| Formula | Symmetry | Case | Functional | Remark | Result | experiment |
|---|---|---|---|---|---|---|
| GaAlN2 | P3m1 | +2% biaxial strain in the (0001) plane | DFT (PBE) | - | hole effective mass (harmonic mean over directions) 0.760 m_e; elastic strain energy 11.14 meV/atom; mean in-plane stress σ_∥ (positive = tensile) 7.831 GPa | - |
| InGa3Se2S2 | P3m1 | - | DFT-LDA | - | hole effective mass (harmonic mean over directions) 0.245 m_e | - |
| WSe3 | P4/ncc | (001) plane strained biaxially by -3% | GFN1-xTB (tight binding) | - | hole effective mass (harmonic mean over directions) 1.160 m_e; elastic strain energy 14.84 meV/atom; mean in-plane stress σ_∥ (positive = tensile) -3.059 GPa | - |
| YSc2In2N5 | R3m | - | revPBE | - | hole effective mass (harmonic mean over directions) 0.432 m_e | - |
| Rb2Ca2Cl5Br | Cmmm | lattice fixed to that of Cs2Ca2Cl5Br | rev-vdW-DF2 | doubtful | hole effective mass (harmonic mean over directions) 1.684 m_e | - |
| In2Ga2P3As | Pmm2 | -1% axial strain in the [100] direction | DFT-LDA | - | hole effective mass (harmonic mean over directions) 0.107 m_e; elastic strain energy 0.784 meV/atom; uniaxial stress σ (positive in tension) -1.107 GPa | - |
| WMoO6 | Pmma | - | DFT (PBEsol) | doubtful: the gap is so narrow that the bands may be inverted | hole effective mass (harmonic mean over directions) 1.710 m_e | - |
| Ge5SiN8 | I-4 | - | DFT (PBEsol) | doubtful | hole effective mass (harmonic mean over directions) 1.427 m_e | - |
| corundum-type In2O3 | R-3c | - | PW91 | doubtful | hole effective mass (harmonic mean over directions) 1.689 m_e | - |
| Na2MoO4 | Fd-3m | +0.5% axial strain in the [001] direction | rev-vdW-DF2 | - | hole effective mass (harmonic mean over directions) 5.907 m_e | - |
| SnSiO4 | P321 | - | DFT (PBE) | - | hole effective mass (harmonic mean over directions) 1.494 m_e | - |
| MgZnO2 | P3m1 | uniaxial strain ∥ [0001]: +2%, transverse dimensions constant | DFT (PBEsol) | - | hole effective mass (harmonic mean over directions) 0.916 m_e; elastic strain energy 2.376 meV/atom; uniaxial stress σ (positive in tension) 3.538 GPa | - |
| Pb2HfTiO6 | P4/mmm | - | mBJ | - | hole effective mass (harmonic mean over directions) 0.548 m_e | - |
| wurtzite SiC | - | (0001) plane strained biaxially by +0.75% | DFT-LDA | - | hole effective mass (harmonic mean over directions) 0.624 m_e; elastic strain energy 2.196 meV/atom; mean in-plane stress σ_∥ (positive = tensile) 4.509 GPa | unstrained SiC (6H, P63mc): hole mass = 1 m_e |
| Sr2CuTeO6 | I4/m | - | DFT (PBEsol) | doubtful: the gap is so narrow that the bands may be inverted | hole effective mass (harmonic mean over directions) 1.217 m_e | - |
| Cs2CdSeSO6 | R3m | at 3 GPa | DFT-LDA | doubtful | hole effective mass (harmonic mean over directions) 2.138 m_e | - |
| Li4TaBiNb2O12 | R3 | - | rev-vdW-DF2 | - | hole effective mass (harmonic mean over directions) 2.450 m_e | - |
| BrF3 | Cmc2_1 | uniaxial strain ∥ [001]: +3%, transverse dimensions constant | DFT-LDA | - | hole effective mass (harmonic mean over directions) 2.070 m_e | - |
| YScAlN3 | C2/m | - | MS2 | - | hole effective mass (harmonic mean over directions) 0.384 m_e | - |
| WMo3O12 | Pm | - | rev-vdW-DF2 | - | hole effective mass (harmonic mean over directions) 1.806 m_e | - |
| c-Na3SbS4 | - | - | r2SCAN meta-GGA | - | hole effective mass (harmonic mean over directions) 0.998 m_e | - |
| Y2InN3 | P-3m1 | - | r2SCAN meta-GGA | doubtful | hole effective mass (harmonic mean over directions) 0.590 m_e | - |
| GeSi2 | I-4m2 | -1% axial strain in the [001] direction | DFT (PBE) | - | hole effective mass (harmonic mean over directions) 0.181 m_e | - |
| HfGe2SiO8 | P3m1 | - | r2SCAN meta-GGA | - | hole effective mass (harmonic mean over directions) 1.880 m_e | - |
| GaAl3O6 | Cm | (001) plane strained biaxially by -0.75% | DFT (PBEsol) | doubtful | hole effective mass (harmonic mean over directions) 3.323 m_e | - |
| AlInO3 | R3c | at 15 GPa | DFT-LDA | - | hole effective mass (harmonic mean over directions) 2.841 m_e | - |
| Sn5MgO6 | Pm | - | r2SCAN+D3(BJ) | - | hole effective mass (harmonic mean over directions) 0.851 m_e | - |
| GaAl5P6 | Cm | +1% biaxial strain in the (100) plane | DFT-LDA | - | hole effective mass (harmonic mean over directions) 0.327 m_e | - |
| TaNbV2O10 | Amm2 | (001) plane strained biaxially by +1% | LDA+U | doubtful | hole effective mass (harmonic mean over directions) 2.069 m_e | - |
| WMo3SeTe7 | P3m1 | +1.5% biaxial strain in the (0001) plane, other dimensions held | rVV10 | - | hole effective mass (harmonic mean over directions) 1.093 m_e; elastic strain energy 5.342 meV/atom; mean in-plane stress σ_∥ (positive = tensile) 2.138 GPa | - |
| ZnPtO3 | Cmcm | under 6 GPa pressure | r2SCAN meta-GGA | doubtful | hole effective mass (harmonic mean over directions) 1.405 m_e | - |
| Ge2CdZnO4 | Pm | - | DFT (PBE) | doubtful | hole effective mass (harmonic mean over directions) 1.378 m_e | - |